At the r2SCAN meta-GGA level, Ni6SiAs (P4/mmm) shows a volume of 10.8 Å³/atom. At the r²SCAN+rVV10 level, Rb2Ge2Se5 (C2/c) shows a volume of 32.1 Å³/atom. At the r²SCAN+rVV10 level, NpPbRbCl6 (P-31c) shows a volume of 34.7 Å³/atom. According to r2SCAN meta-GGA, RhNa2F8 (C2/m) has a volume of 13.7 Å³/atom.